Q: What does PBEsol+SOC give for Nd2Ru2GeSi [No. 99] (under 4 GPa pressure)?
A: The near-Fermi-level density of states (DOS, window half-width ≈ 0.2 eV) is 2.483 states/eV per atom, the maximum local spin moment is 3.075 Bohr magnetons and the largest magnitude of the atomic orbital moment μL is 2.759 Bohr magnetons.

Task: estimate the r2SCAN meta-GGA result for Mn2Fe2HfZrSi4 [No. 21] (shear strain of +5.4% between the [010] and [001] directions).
Answer: near-Fermi-level density of states (DOS, window half-width ≈ 0.2 eV) 0.409 states/eV per atom, spin polarization near the Fermi level 25.25 %, maximum local spin moment 2.813 Bohr magnetons, strain energy per atom 12.92 meV/atom and shear stress component 5.467 GPa

Q: What does HSE06 hybrid DFT give for Sn2PbSi [No. 187]?
A: The near-Fermi-level density of states (DOS, window half-width ≈ 0.2 eV) is 0.142 states/eV per atom.

Q: What does HSE06 hybrid DFT give for kotulskite (PdTe) [P63/mmc] (+1.2% uniaxial strain along [1-100])?
A: The near-Fermi-level density of states (DOS, window half-width ≈ 0.2 eV) is 0.389 states/eV per atom, the ⟨vF⟩ is 6.796 10⁵ m/s, the strain energy per atom is 0.209 meV/atom and the uniaxial stress (tension positive) is 0.391 GPa.

Task: estimate the LDA+SOC result for Ru4Al3Sn [No. 47].
Answer: near-Fermi-level density of states (DOS, window half-width ≈ 0.2 eV) 0.728 states/eV per atom

Q: What does r2SCAN+SOC give for Hf2CuGa [Fm-3m]?
A: The near-Fermi-level density of states (DOS, window half-width ≈ 0.2 eV) is 0.305 states/eV per atom.

Q: What does r2SCAN+SOC give for La2NiZn [No. 38] ((001) in-plane biaxial strain of +1.5%)?
A: The near-Fermi-level density of states (DOS, window half-width ≈ 0.2 eV) is 0.895 states/eV per atom and the ⟨vF⟩ is 2.466 10⁵ m/s.

Q: What does vdW-DF-cx give for MnFeSe2 [No. 115]?
A: The near-Fermi-level density of states (DOS, window half-width ≈ 0.2 eV) is 0.852 states/eV per atom, the ⟨vF⟩ is 2.429 10⁵ m/s, the spin polarization near the Fermi level is 6.58 % and the maximum local spin moment is 1.659 Bohr magnetons.

Q: What does GGA-PBEsol give for titanium monoarsenide (TiAs) [No. 194] (+3% uniaxial deformation along [11-20])?
A: The near-Fermi-level density of states (DOS, window half-width ≈ 0.2 eV) is 0.443 states/eV per atom, the strain energy per atom is 6.699 meV/atom and the uniaxial stress (tension positive) is 4.226 GPa.

Task: estimate the r2SCAN meta-GGA result for YPt3P [No. 99] ((001) in-plane biaxial strain of -2%).
Answer: near-Fermi-level density of states (DOS, window half-width ≈ 0.2 eV) 0.370 states/eV per atom, strain energy per atom 13.53 meV/atom and half-trace of the in-plane stress tensor (compression negative) -6.514 GPa

Task: estimate the r2SCAN meta-GGA result for Ta2WTi [No. 225].
Answer: near-Fermi-level density of states (DOS, window half-width ≈ 0.2 eV) 1.393 states/eV per atom and ⟨vF⟩ 4.669 10⁵ m/s

Q: What does LAK give for ScZrTi2As2 [No. 107] (in the ScZrTi2Sb2 lattice)?
A: The near-Fermi-level density of states (DOS, window half-width ≈ 0.2 eV) is 0.771 states/eV per atom.

Task: estimate the rSCAN result for InPbSb [No. 186] (remark: doubtful).
Answer: near-Fermi-level density of states (DOS, window half-width ≈ 0.2 eV) 0.302 states/eV per atom

Task: estimate the r2SCAN+SOC result for VCu [No. 129] (under 16 GPa pressure).
Answer: near-Fermi-level density of states (DOS, window half-width ≈ 0.2 eV) 1.061 states/eV per atom

Task: estimate the WC result for C49 zirconium disilicide.
Answer: near-Fermi-level density of states (DOS, window half-width ≈ 0.2 eV) 0.260 states/eV per atom

Task: estimate the optB88-vdW result for CdSe [Fm-3m] (+2% biaxial strain in the (001) plane, other dimensions held).
Answer: near-Fermi-level density of states (DOS, window half-width ≈ 0.2 eV) 0.367 states/eV per atom, ⟨vF⟩ 3.740 10⁵ m/s, strain energy per atom 7.788 meV/atom and half-trace of the in-plane stress tensor (compression negative) 2.587 GPa

Task: estimate the r2SCAN meta-GGA result for B19 MoRh [Pmma].
Answer: near-Fermi-level density of states (DOS, window half-width ≈ 0.2 eV) 0.771 states/eV per atom and ⟨vF⟩ 5.245 10⁵ m/s

Q: What does GGA-PBEsol give for NiGa2Al6 [No. 189]?
A: The near-Fermi-level density of states (DOS, window half-width ≈ 0.2 eV) is 0.226 states/eV per atom.

Q: What does rSCAN give for Sn3Si6C [No. 44] (under 2 GPa pressure)?
A: The near-Fermi-level density of states (DOS, window half-width ≈ 0.2 eV) is 0.117 states/eV per atom.

Task: estimate the r2SCAN+D3(BJ) result for ScPd5Sb [P4/mmm].
Answer: near-Fermi-level density of states (DOS, window half-width ≈ 0.2 eV) 0.205 states/eV per atom

Q: What does HSE06 hybrid DFT give for Hf2O [No. 136]?
A: The near-Fermi-level density of states (DOS, window half-width ≈ 0.2 eV) is 0.309 states/eV per atom.

Q: What does SCAN give for marcasite-type ruthenium dinitride (+1.5% uniaxial deformation along [001]) (remark: doubtful: the average over energy may be far from the value at the Fermi level itself, and can even change the other way)?
A: The near-Fermi-level density of states (DOS, window half-width ≈ 0.2 eV) is 0.358 states/eV per atom.

Task: estimate the optB86b-vdW result for NiNO2F6 [Cmmm] (at 1.5 GPa).
Answer: near-Fermi-level density of states (DOS, window half-width ≈ 0.2 eV) 0.703 states/eV per atom, spin polarization near the Fermi level -79.90 % and maximum local spin moment 0.352 Bohr magnetons

Task: estimate the HSE06 hybrid DFT result for TiIrPt2 [P4/mmm].
Answer: near-Fermi-level density of states (DOS, window half-width ≈ 0.2 eV) 0.487 states/eV per atom and ⟨vF⟩ 4.577 10⁵ m/s

Task: estimate the r2SCAN meta-GGA result for Nb3Au [Cmmm].
Answer: near-Fermi-level density of states (DOS, window half-width ≈ 0.2 eV) 0.696 states/eV per atom, ⟨vF⟩ 4.653 10⁵ m/s, orientationally averaged unscreened plasma frequency 5.657 eV and direction-averaged ρλ 9.296 10⁻¹⁶ Ω m²

Task: estimate the rSCAN result for MoPd4 [No. 166].
Answer: near-Fermi-level density of states (DOS, window half-width ≈ 0.2 eV) 1.263 states/eV per atom

Task: estimate the PBEsol+SOC result for MgNb2Ni3 [No. 123] ((001) in-plane biaxial strain of +1.6%).
Answer: near-Fermi-level density of states (DOS, window half-width ≈ 0.2 eV) 0.795 states/eV per atom

Q: What does r2SCAN meta-GGA give for Hf2GaC [No. 166]?
A: The near-Fermi-level density of states (DOS, window half-width ≈ 0.2 eV) is 0.252 states/eV per atom, the ⟨vF⟩ is 6.695 10⁵ m/s, the orientationally averaged unscreened plasma frequency is 4.600 eV, the ab-plane unscreened plasma frequency is 5.255 eV, the bare c-axis plasma frequency ωp,c is 2.870 eV and the direction-averaged ρλ is 16.85 10⁻¹⁶ Ω m².

Task: estimate the r2SCAN+D3(BJ)-ATM result for W5Mo4 [No. 12].
Answer: near-Fermi-level density of states (DOS, window half-width ≈ 0.2 eV) 0.456 states/eV per atom

Q: What does SCAN+rVV10 give for TiWS2Se2 [Cm]?
A: The near-Fermi-level density of states (DOS, window half-width ≈ 0.2 eV) is 0.449 states/eV per atom.

Q: What does vdW-DF-C09 give for HfZrS3Te [No. 8] ((100) in-plane biaxial strain of -0.75%)?
A: The near-Fermi-level density of states (DOS, window half-width ≈ 0.2 eV) is 0.118 states/eV per atom.

Q: What does HSE06 hybrid DFT give for LaFeGa5 [No. 123] (remark: not the ground state; doubtful)?
A: The near-Fermi-level density of states (DOS, window half-width ≈ 0.2 eV) is 0.333 states/eV per atom, the VRH shear modulus G is 57.27 GPa, the VRH-averaged elastic modulus E is 140.9 GPa, the elastic constant C11 is 169.2 GPa, the elastic constant C12 is 36.06 GPa and the elastic constant C13 is 53.51 GPa.